Calculated properties

At the r2SCAN+rVV10 level, a lone Pt atom adsorbed on H-covered Ge(100)-2×1 (two H per dimer, one on each Ge atom) (remark: this method missed its lab check on metal adatoms; a lower site may have been missed; one such structure, met by chance) shows a free-atom-referenced adsorption energy once the atom has entered or restructured the surface of -5.016 eV.

At the r2SCAN+rVV10 level, W/1T-PtS2 monolayer (single adatom) (remark: this method missed its lab check on metal adatoms; one such structure, met by chance) shows a free-atom-referenced adsorption energy once the atom has entered or restructured the surface of -6.339 eV.

According to r2SCAN+rVV10, a lone Mg ad-atom directly on InP(110), with no layer in between (remark: this method missed its lab check on metal adatoms; one such structure, met by chance) has a free-atom-referenced adsorption energy once the atom has entered or restructured the surface of -2.419 eV.